formula & symmetry & theory & remark & result & measured \\
\hline
Ca$_{2}$Au$_{6}$Si & Fm-3m & DFT (r2SCAN) & - & real part ε$_{1}$ of the complex permittivity for 633 nm light -10; imaginary part of the dielectric function at 633 nm 15 & - \\
Ca$_{4}$Pd$_{3}$Ag & P4/mmm & DFT (r2SCAN) & - & hyperbolic window width 0.00 eV; mean interband ε″ (800–2500 nm) 36 & - \\
La$_{3}$YSn$_{2}$ & Ibam & DFT (r2SCAN) & - & resistivity–mean free path product along the worst axis 45.1 ×10⁻¹⁶ Ω m²; current spin polarization 50 % & - \\
SiSe$_{2}$ & I-42d & hybrid DFT (HSE06) & - & calculated band gap 3.28 eV & SiSe2 (phase not stated): band gap 2.4 eV \\
PdAgAu$_{2}$ & Fm-3m & DFT (r2SCAN) & - & per-atom electron population of the occupied Pd(4d) states 9.5; centroid of the occupied Pd 4d PDOS (E$_{F}$ = 0) -2.21 eV; per-atom electron population of the occupied Ag(4d) states 9.8; centroid of the occupied Ag 4d PDOS (E$_{F}$ = 0) -4.52 eV; per-atom electron population of the occupied Au(5d) states 9.8; centroid of the occupied Au 5d PDOS (E$_{F}$ = 0) -4.05 eV & - \\
Mn$_{3}$Co & P4/mmm & DFT (r2SCAN) & - & closest Mn–Co contact distance 2.57 angstrom; closest Mn–Mn contact distance 2.57 angstrom & - \\
HgSn$_{2}$Bi$_{2}$ & C2/m & r²SCAN+rVV10 & - & density of electronic states at ε$_{F}$ 0.48 per eV per atom & - \\
Ca$_{8}$IrIn$_{2}$ & C2/m & DFT (r2SCAN) & - & stiffness coefficient c$_{11}$ 43.5 GPa; stiffness coefficient c$_{12}$ 17.2 GPa; stiffness coefficient c$_{13}$ 22.8 GPa; stiffness coefficient c$_{22}$ 60.3 GPa; stiffness coefficient c$_{23}$ 20.7 GPa; stiffness coefficient c$_{33}$ 47.5 GPa & - \\
MnAsO4 & Cmmm & r²SCAN+U & - & b-axis hole effective mass 1.4 m_e; hole eff. mass (a direction) 6.9 m_e; hole effective mass along [001] 10 m_e & - \\
Y$_{2}$RuAgC & P4/mmm & DFT (r2SCAN) & metallic, and in good metals electrons carry most of the heat & bulk/shear modulus ratio 1.99; speed of sound (longitudinal) 5.34 km/s; transverse sound velocity 2.93 km/s; Debye sound velocity v$_{D}$ 3.26 km/s; Θ$_{D}$ 362 K; minimum lattice contribution to the thermal conductivity 0.87 W/mK & - \\
Mn$_{2}$Pt$_{3}$Al & Cmmm & DFT (r2SCAN) & - & closest Pt–Al contact distance 2.64 angstrom; closest Mn–Pt contact distance 2.66 angstrom & - \\
Rb2BeHfSe4 & Fddd & r²SCAN+rVV10 & - & average volume of rubidium atoms by Bader partitioning 30.5 Å³; average volume of beryllium atoms by Bader partitioning 2.5 Å³; average volume of hafnium atoms by Bader partitioning 15.6 Å³; average volume of selenium atoms by Bader partitioning 42.6 Å³ & - \\
Y4Pd2In5 & P2/m & DFT (r2SCAN) & - & per-atom electron population of the occupied Y(4d) states 2.0; centroid of the occupied Y 4d PDOS (E$_{F}$ = 0) -2.22 eV; per-atom electron population of the occupied Pd(4d) states 9.3; centroid of the occupied Pd 4d PDOS (E$_{F}$ = 0) -3.55 eV; per-atom electron population of the occupied In(5s) states 1.1; centroid of the occupied In 5s PDOS (E$_{F}$ = 0) -5.60 eV & - \\
ZnGa$_{8}$Al$_{6}$ & P-3 & DFT (r2SCAN) & - & mean Bader charge on zinc atoms -1.02 e; mean Bader charge on gallium atoms -0.66 e; mean Bader charge on aluminum atoms 1.06 e & - \\
BaTe2 & C2/c & r²SCAN+rVV10 shifted to the HSE06 gap & - & refractive index at 589 nm for light polarized at 3° to a 1.85; refractive index n along [010] at λ = 589 nm 1.80; refractive index (589 nm, nearly ⊥ ab plane) 2.39 & - \\
delafossite AgCrO$_{2}$ & - & r²SCAN+U & - & electron mass m* in the basal (ab) plane 1.3 m_e; electron effective mass along c 0.54 m_e & - \\